Within DFT-PBEsol, Pt2SbAs (space group P-6m2) (-1% biaxial strain in the (0001) plane) (remark: doubtful: the average over energy may be far from the value at the Fermi level itself, and can even change the other way) is found to have a density of states within about 0.2 eV of the Fermi level of 0.497 states/eV per atom.

Within revPBE, a sheet of TiSSe (+2.4% uniaxial strain in its plane, at right angles to a shortest lattice vector, other dimensions held) is found to have a work function of 5.37 eV.

Mg4PbS5 (space group I4/mmm) was studied in PET-MAD-S 1.6 (machine-learned potential), where its elastic constant C44 equals 40.49 GPa, its Poisson's ratio (Hill average) equals 0.248, its longitudinal speed of sound in a polycrystal equals 5.793 km/s, its transverse speed of sound in a polycrystal equals 3.355 km/s and its elastic Debye temperature equals 409.2 K.

ordered In0.75Al0.25N (space group Pm) was studied in DFT-PBE, where its calculated smallest direct gap equals 0.293 eV.

MoZrSiN (space group R3m) was studied in MACE-MPA-0 (machine-learned potential), where its lowest optical phonon at the zone centre (negative if imaginary) equals 106.1 cm⁻¹.

Al3As2Sb (space group P3m1) was studied in SevenNet-l3i5 (machine-learned potential), where its lowest optical phonon at the zone centre (negative if imaginary) equals 56.80 cm⁻¹.

PbSn2SeTe2 (space group P3m1) was studied in PET-OMat-S (machine-learned potential), where its volume equals 32.2 Å³ per atom.

Within PET-OMat-S (machine-learned potential), Ni4Ta3 (space group R-3) is found to have an elastic constant C44 of 55.60 GPa.